Calculated properties

r²SCAN predicts that YNiRhB$_{2}$C (#119) has a shear modulus of 86.3 GPa, a Young's modulus of 228 GPa, a Poisson ratio of 0.32, a density of 6.86 g/cm³, a hydrostatic bulk modulus of 209 GPa and a universal anisotropy index of 0.69.

r2SCAN+rVV10 gives CsGeTaS$_{5}$ (#2) a shear modulus of 13.8 GPa, a Young's modulus of 34.5 GPa, a Poisson ratio of 0.25, a density of 4.38 g/cm³, a hydrostatic bulk modulus of 18.2 GPa and a universal anisotropy index of 4.1. As measured, it has a density of 4.363 g/cm³ (triclinic, calculated from X-ray cell).

r²SCAN predicts that YCo5Ga7 (Imm2) has a shear modulus of 74.5 GPa, a Young's modulus of 188 GPa, a Poisson ratio of 0.26, a density of 7.98 g/cm³, a hydrostatic bulk modulus of 131 GPa and a universal anisotropy index of 0.06.

r2SCAN+rVV10 gives ScAlSe3 (#62) a shear modulus of 18.9 GPa, a Young's modulus of 48.1 GPa, a Poisson ratio of 0.27, a density of 3.99 g/cm³, a hydrostatic bulk modulus of 34.4 GPa and a universal anisotropy index of 1.1.

r²SCAN gives Ta2WRh (P4/mmm) a shear modulus of 84.5 GPa, a Young's modulus of 228 GPa, a Poisson ratio of 0.35, a density of 16.5 g/cm³, a hydrostatic bulk modulus of 255 GPa and a universal anisotropy index of 0.12.

r2SCAN+rVV10 gives Sr$_{2}$(CN$_{2}$)I$_{2}$ (#12) a shear modulus of 7.6 GPa, a Young's modulus of 19.8 GPa, a Poisson ratio of 0.30, a density of 4.06 g/cm³, a hydrostatic bulk modulus of 4.5 GPa and a universal anisotropy index of 23.

r²SCAN gives Zn3Ga2Se6 (R3) a shear modulus of 26.3 GPa, a Young's modulus of 66.2 GPa, a Poisson ratio of 0.26, a density of 5.10 g/cm³, a hydrostatic bulk modulus of 46.0 GPa and a universal anisotropy index of 0.21.

r²SCAN predicts that the yttrium copper silicide Y$_{3}$Cu$_{2}$Si$_{4}$ (#12) has a shear modulus of 73.1 GPa, a Young's modulus of 178 GPa, a Poisson ratio of 0.22, a density of 5.00 g/cm³, a hydrostatic bulk modulus of 102 GPa and a universal anisotropy index of 0.21.

r²SCAN gives intermetallic La$_{3}$Mg$_{4}$Ga$_{4}$ (#71) a shear modulus of 42.4 GPa, a Young's modulus of 102 GPa, a Poisson ratio of 0.20, a density of 4.95 g/cm³, a hydrostatic bulk modulus of 55.4 GPa and a universal anisotropy index of 0.34.

r²SCAN predicts that Ca4Nb2O9 (P21/c) has a shear modulus of 71.2 GPa, a Young's modulus of 181 GPa, a Poisson ratio of 0.27, a density of 4.25 g/cm³, a hydrostatic bulk modulus of 130 GPa and a universal anisotropy index of 0.03.

r²SCAN gives the tungsten manganese carbide W$_{3}$Mn$_{20}$C$_{6}$ (#166) a shear modulus of 100 GPa, a Young's modulus of 243 GPa, a Poisson ratio of 0.22, a density of 9.15 g/cm³, a hydrostatic bulk modulus of 142 GPa and a universal anisotropy index of 0.18.

r²SCAN predicts that intermetallic Pd$_{9}$PtZn$_{2}$ (#123) has a shear modulus of 50.0 GPa, a Young's modulus of 137 GPa, a Poisson ratio of 0.37, a density of 12.1 g/cm³, a hydrostatic bulk modulus of 183 GPa and a universal anisotropy index of 1.2.